Calculated properties

At the RPA+rSE@PBEsol//r²SCAN+rVV10 level, H2S adsorbed on Si(100)-(2×1), with one H on each dimer atom (coverage 0.85 per nm², intact) (remark: not checked against measurements) shows an adsorption energy, defined as E(adsorbate/surface) − E(surface) − E(free adsorbate) of -0.21 eV.
According to r²SCAN+rVV10//rev-vdW-DF2, single-atom Br adsorbate on the Si termination of tetragonal WSi₂(112) (remark: the same calculation in rev-vdW-DF2 missed its lab check) has an energy of adsorption (negative = exothermic) of -3.42 eV and a formation energy referenced to gas-phase HBr and H₂ of -1.73 eV.
According to RPBE-D3//r²SCAN+rVV10, HI on am-HfO₂ with a surface OH concentration of 6.7×10¹⁴ cm⁻² (coverage 0.84 per nm², intact) (remark: not checked against measurements; one small patch, and a learned potential made the glass; at best metastable, as a reacted form is lower in r2SCAN+rVV10) has an adsorption energy, defined as E(adsorbate/surface) − E(surface) − E(free adsorbate) of -0.49 eV.
At the rev-vdW-DF2 level, AlMeCl2 adsorbed on bare NiAl(110) (coverage 1.08 per nm², intact) (remark: the same calculation in r2SCAN+rVV10 missed its lab check; counts from the monomer, though the vapour can be largely dimers) shows an adsorption energy, defined as E(adsorbate/surface) − E(surface) − E(free adsorbate) of -1.54 eV.
At the RPBE-D3//r²SCAN+rVV10 level, HCOOH on free-standing monolayer MoS₂ with 1/16 of the top-layer S atoms removed (coverage 0.72 per nm², intact) (remark: not checked against measurements) shows an adsorption energy, defined as E(adsorbate/surface) − E(surface) − E(free adsorbate) of -0.29 eV.
At the HSE06-D3//r²SCAN+rVV10 level, AlMe3 adsorbed on GaN(10-10), with one NH2 on each top Ga and one H on each top N (coverage 1.01 per nm², intact) (remark: not checked against measurements; counts from the monomer, though the vapour can be largely dimers) shows an adsorption energy, defined as E(adsorbate/surface) − E(surface) − E(free adsorbate) of -1.63 eV.
According to RPBE-D3//r²SCAN+rVV10, HfF₄ adsorbate on the (101) surface of α-cristobalite SiO₂ bearing 2.4 Me3SiO– and 2.4 OH groups per nm² (coverage 0.61 per nm², intact) (remark: not checked against measurements; distant slab atoms move, so it may depend on the cell's size; one of several forms of this termination) has an adsorption energy, defined as E(adsorbate/surface) − E(surface) − E(free adsorbate) of -0.74 eV.
At the rev-vdW-DF2 level, HfCp(NMe2)3 adsorbed on TiN(111), with a full layer of O in the places of the next N (coverage 0.68 per nm², intact) (remark: not checked against measurements; an idealized termination; a bond of the surface opens) shows an adsorption energy, defined as E(adsorbate/surface) − E(surface) − E(free adsorbate) of -1.73 eV.
According to RPBE-D3//r²SCAN+rVV10, AlMe2Cl adsorbed on a free monolayer of WS2 (coverage 0.72 per nm², intact) (remark: not checked against measurements; counts from the monomer, though the vapour can be largely dimers) has an adsorption energy, defined as E(adsorbate/surface) − E(surface) − E(free adsorbate) of -0.63 eV.
At the RPBE//rev-vdW-DF2 level, cyclo[CH₂CH₂CH₂CH₂CH₂] adsorbate on the Al-terminated (110) surface of Al₃Ti (remark: the same calculation in rev-vdW-DF2 missed its lab check) shows an energy of adsorption (negative = exothermic) of 0.16 eV and a formation energy referenced to gas-phase CH₄ and H₂ of 4.26 eV.
At the RPBE-D3//r²SCAN+rVV10 level, clean beta-phase Si₃N₄(0001) substrate after NH₃ adsorption (coverage 0.67 per nm², intact) (remark: not checked against measurements; the surface is metastable, as it has a lower form) shows an adsorption energy, defined as E(adsorbate/surface) − E(surface) − E(free adsorbate) of -2.55 eV.
At the r²SCAN+rVV10//rev-vdW-DF2 level, SiI4 adsorbed on Mo/Si-terminated tetragonal MoSi2(110) (remark: the same calculation in rev-vdW-DF2 missed its lab check) shows an energy of adsorption (negative = exothermic) of -3.08 eV and an E_form (ref. HI(g), SiH₄(g), H₂(g)) of -5.84 eV.